First-principles data

## (111) vacancy-ordered double perovskite Cs₂SnBr₆ surface, 18.7-Å-thick slab
r2SCAN+D3(BJ) results
VBM depth below vacuum: 6.5 eV

## CuInO3 (space group R3m), (11-20) surface, 6.8 Å film
DFT-HSE06 results
VBM depth below vacuum: 6.6 eV

## orthorhombic WSTe (space group Pmma), 2D slab, 1 ML
rVV10 results
VBM depth below vacuum: 5.1 eV

## CsSnSb (space group C2/m), (110) surface, 8.4 Å film
DFT-HSE06 results
VBM depth below vacuum: 3.8 eV

## (110) triclinic K₃BiO₄ surface (space group P1̄), 7.6-Å-thick slab
DFT-r2SCAN results
VBM depth below vacuum: 4.5 eV

## rhombohedral La₂SeF₂Cl₂ (space group R3̄m), 2D slab, number of layers: 2
rVV10 results
VBM depth below vacuum: 6.8 eV

## (110) cubic LaNiBi surface (space group F4̄3m), 4.7-Å-thick slab
r2SCAN+rVV10 results
VBM depth below vacuum: 3.3 eV

## (112̄0) rhombohedral BaSrBiAt surface (space group R3m), 10.0-Å-thick slab
DFT-HSE06 results
VBM depth below vacuum: 3.8 eV

## (101̄0) rhombohedral CdSnCl₆ surface (space group R3̄), 9.0-Å-thick slab
DFT-r2SCAN results
VBM depth below vacuum: 7.8 eV

## (010) monoclinic MgCd₂Zn₂S₅ surface (space group Cm), 3.9-Å-thick slab
DFT-r2SCAN results
VBM depth below vacuum: 6.4 eV

## (100) tetragonal GaAs surface (space group P4₂/mnm), 13.8-Å-thick slab
PBEsol+D3(BJ) results
VBM depth below vacuum: 5.1 eV
observed: GaAs (F-43m): ionisation energy 5.4 eV (single crystal, (100) face, 298 K, photoemission yield spectroscopy)

## rhombohedral InSbGeTe₄ (space group R3m), 2D slab, number of layers: 2
r2SCAN+rVV10 results
remark: doubtful
VBM depth below vacuum: 4.5 eV

## (101̄0) hexagonal CaAs surface (space group P6̄2m), 4.5-Å-thick slab
DFT-PBEsol results
VBM depth below vacuum: 2.8 eV

## (100) tetragonal Cd₂SeTe surface (space group P4/nmm), 8.3-Å-thick slab
r2SCAN+D4 results
VBM depth below vacuum: 5.1 eV

## (010) monoclinic CaYO₂Cl surface (space group C2/m), 7.9-Å-thick slab
DFT-PBEsol results
VBM depth below vacuum: 5.3 eV

## SrUO4 (space group R-3m), (11-20) surface, 7.8 Å film
r2SCAN+D3(BJ)-ATM results
VBM depth below vacuum: 5.0 eV

## Sc6AlN7 (space group C2/m), (100) surface, 9.8 Å film
r2SCAN+D3(BJ) results
VBM depth below vacuum: 3.6 eV

## monoclinic HfSn₂S₆ (space group C2/m), 2D slab, number of layers: 2
DFT (LDA) results
VBM depth below vacuum: 6.7 eV

## monoclinic AgNCO (space group P2₁/m), 2D slab, number of layers: 2
HISS results
VBM depth below vacuum: 8.7 eV

## (110) tetragonal Pb₂SSe surface (space group I4₁/amd), 8.5-Å-thick slab
DFT-r2SCAN results
VBM depth below vacuum: 4.8 eV

## (112̄0) rhombohedral Al₂PAs surface (space group R3̄m), 3.6-Å-thick slab
DFT (LDA) results
VBM depth below vacuum: 4.8 eV

## CdZn3Se2Te2 (space group R3m), (11-20) surface, 8.4 Å film
DFT-HSE06 results
VBM depth below vacuum: 6.0 eV

## Ga3Al2NP4, (010) film, about 8 Å thick (on the ordered crystal's own axes), with Sb for the outermost P
DFT-PBEsol results
VBM depth below vacuum: 4.9 eV

## (001) cubic RhAsS surface (space group P2₁3), 5.8-Å-thick slab
DFT-PBEsol results
VBM depth below vacuum: 5.0 eV